Task: estimate the r2SCAN ΔSCF on r2SCAN+rVV10 geometries result for an N atom (bonded to 2 C and Hf, and to Hf of the surface; one of 2 alike) of intact adsorbed HfCp(NMe2)3 on fluorinated (001) surface of monoclinic HfO₂ with a bridging F coverage of 7.6 nm⁻² (coverage 0.95 per nm²) (remark: not checked against measurements; one of several forms of this termination; the surface is metastable, as it has a lower form).
Answer: core-level N 1s binding-energy shift (relative to N bonded to 2 C and Hf in gaseous HfCp(NMe2)3, a mean over 3 such atoms) 0.55 eV, initial-state part of the N 1s shift (relative to N bonded to 2 C and Hf in gaseous HfCp(NMe2)3, a mean over 3 such atoms) 1.61 eV and final-state (screening) part of the N 1s shift (relative to N bonded to 2 C and Hf in gaseous HfCp(NMe2)3, a mean over 3 such atoms) -1.06 eV

Task: estimate the PBEsol ΔSCF on r2SCAN+rVV10 geometries result for an N atom (bonded to 2 C and Hf; one of 3 alike) of intact adsorbed Hf(NEtMe)4 on amorphous Al2O3 with 7.2 OH per nm² (coverage 0.45 per nm²) (remark: not checked against measurements; one small patch, and a learned potential made the glass; the surface is metastable, as it has a lower form; at best metastable, as a reacted form is lower).
Answer: core-level N 1s binding-energy shift (relative to N bonded to 2 C and Hf in gaseous Hf(NEtMe)4) 0.14 eV

Q: What does HSE06 ΔSCF give for an N atom (bonded to 4 Si at 1.78 to 1.96 Å; 2.1 Å from the defect's centre; 4.1 Å into the amorphous Si3N4 from the interface at the N face (000-1) of GaN) at an N vacancy (charge +3; 4.0 Å into the amorphous Si3N4 from the interface at the N face (000-1) of GaN) in a stack of Si₃N₄ on polar GaN surfaces (remark: atoms' shifts narrowly missed their lab check; one small model of the interface; includes this model's interface dipole)?
A: The core-level N 1s binding-energy shift (relative to the mean line inside the GaN without the defect) is 2.57 eV.

Task: estimate the r2SCAN ΔSCF on r2SCAN+rVV10 geometries result for an N atom (in C8H24N4Ta; bonded to 2 C and Ta; one of 4 alike) of the adsorbed product of the step O-H* + Ta(NMe2)5 → O-Ta(NMe2)4* + HNMe2 on OH/H-terminated Ge(100)-(2×1) (one of each per dimer, all OH on the same side of the dimer row) (coverage 0.78 per nm²) (remark: not checked against measurements; the product may have lower forms).
Answer: core-level N 1s binding-energy shift (relative to N bonded to 2 C and Ta in gaseous Ta(NMe2)5, a mean over 5 such atoms) -0.39 eV, initial-state part of the N 1s shift (relative to N bonded to 2 C and Ta in gaseous Ta(NMe2)5, a mean over 5 such atoms) 0.74 eV and final-state (screening) part of the N 1s shift (relative to N bonded to 2 C and Ta in gaseous Ta(NMe2)5, a mean over 5 such atoms) -1.13 eV

Task: estimate the r2SCAN ΔSCF on r2SCAN+rVV10 geometries result for an N atom (bonded to 2 C and Si) of intact adsorbed SiH2(NEt2)2 on pristine (1̄11) facet of m-ZrO₂ (coverage 0.75 per nm²) (remark: not checked against measurements).
Answer: core-level N 1s binding-energy shift (relative to N bonded to 2 C and Si in gaseous SiH2(NEt2)2) -0.47 eV, initial-state part of the N 1s shift (relative to N bonded to 2 C and Si in gaseous SiH2(NEt2)2) 0.72 eV and final-state (screening) part of the N 1s shift (relative to N bonded to 2 C and Si in gaseous SiH2(NEt2)2) -1.19 eV

Q: What does PBEsol ΔSCF on r2SCAN geometries give for the complex formed by a Ge substitutional on Si and a Ge substitutional on Si (GeSi–GeSi) in β-silicon nitride (P6₃/m, hexagonal) (charge -2, atom: N with 1 Si at 1.68 Å and 2 Ge at 1.78 to 1.97 Å, 1.8 Å from the defect) (remark: such values missed their lab check)?
A: The core-level N 1s binding-energy shift (relative to the same site in the perfect crystal) is -1.90 eV and the core-level N 1s binding-energy shift (relative to the mean over N's sites in the perfect crystal) is -1.80 eV.

Task: estimate the r2SCAN ΔSCF on HSE06 geometries result for an N atom (bonded to 1 H at 1.05 Å, 1 N at 1.52 Å and 2 Si at 1.92 to 1.96 Å; 1.5 Å from the defect's centre; 2.2 Å into the amorphous Si3N4 from the interface at the metal face (0001) of Al0.25Ga0.75N) at an N dangling bond (backed by two Si and one Ga) (charge +1; 1.4 Å into the amorphous Si3N4 from the interface at the metal face (0001) of Al0.25Ga0.75N) in a stack of Si₃N₄ on polar Al₀.₂₅Ga₀.₇₅N surfaces (remark: atoms' shifts narrowly missed their lab check; one small model of the interface).
Answer: core-level N 1s binding-energy shift (relative to the same atom without the defect) 3.16 eV

Q: What does r2SCAN ΔSCF on r2SCAN+rVV10 geometries give for an N atom (in C12H30HfN3; bonded to 2 C and Hf; one of 3 alike) of the adsorbed product of the step O-H* + Hf(NEt2)4 → O-Hf(NEt2)3* + HNEt2 on α-cristobalite SiO₂(101) with 4.9 Q³ silanols/nm² (coverage 0.61 per nm²) (remark: not checked against measurements; the product may have lower forms)?
A: The core-level N 1s binding-energy shift (relative to N bonded to 2 C and Hf in gaseous Hf(NEt2)4) is 0.21 eV and the initial-state part of the N 1s shift (relative to N bonded to 2 C and Hf in gaseous Hf(NEt2)4) is 0.65 eV.